cubic strontium cobaltate by r2SCAN meta-GGA → nearest neighbours (Co–O) 1.90 Å, nearest neighbours (Sr–O) 2.69 Å
Ge1 S4 Sr2 (P21/m, #11) by r²SCAN+rVV10 → nearest neighbours (Ge–S) 2.20 Å, nearest neighbours (Sr–S) 2.97 Å
TiV15O24 (P1) by r2SCAN meta-GGA → nearest neighbours (Ti–O) 1.88 Å, nearest neighbours (V–O) 1.94 Å
Mo2 Ni9 Zn1 (P4/mmm, #123) by r2SCAN meta-GGA → nearest neighbours (Mo–Ni) 2.49 Å, nearest neighbours (Ni–Ni) 2.52 Å, nearest neighbours (Ni–Zn) 2.52 Å
PtO2 (Cmce) by r²SCAN+rVV10 → nearest neighbours (Pt–O) 2.03 Å
C6 Ta5 V1 (C2/m, #12) by r2SCAN meta-GGA → nearest neighbours (Ta–C) 2.19 Å, nearest neighbours (V–C) 2.19 Å
O2 Sb1 Tl1 (C2/c, #15) by r²SCAN+rVV10 → nearest neighbours (Sb–O) 2.01 Å, nearest neighbours (Tl–O) 2.59 Å
MgCdTe2 (I-42d) by r²SCAN+rVV10 → nearest neighbours (Mg–Te) 2.78 Å, nearest neighbours (Cd–Te) 2.83 Å